amorphous gallium-zinc oxide (5:1 Ga:Zn), nearest metal to an H on metal at interstitial H (charge -1) | HSE06 on r2SCAN geometries (remark: such values missed their lab check; a learned potential made the glass; some sites include a lasting rearrangement of the glass; most sites probably have a lower form) | size of the quadrupole coupling C_Q of ⁷¹Ga (highest of 26 sites where that is Ga) 36.5 MHz | scatter (1σ) of the size of the quadrupole coupling C_Q of ⁷¹Ga (over 26 sites where that is Ga) 7.6 MHz | size of the quadrupole coupling C_Q of ⁷¹Ga (mean over the 11 sites where it's bonded to 3 O and 1 H) 22.1 MHz | size of the quadrupole coupling C_Q of ⁷¹Ga (mean over the 13 sites where it's bonded to 4 O and 1 H) 23.3 MHz
α-cristobalite SiO2(101) surface with 4.9 single silanol groups per nm², band of the rock of CH3 bonded to Si (the highest in wavenumber of 3 such; 3 modes per cell) at the reacting site before the step O-SiMe3* + SiH(NMe2)3 → O-SiH(NMe2)2* + SiMe3(NMe2) (earlier: SiMe3(NMe2) binds at O-H and loses NMe2 as HNMe2), simulation cell of 1.6 nm² | r2SCAN+rVV10 (remark: such values missed their lab check in r2SCAN+rVV10) | harmonic wavenumber (intensity-weighted mean) 858 cm-1 | harmonic wavenumber with D in place of H 751 cm-1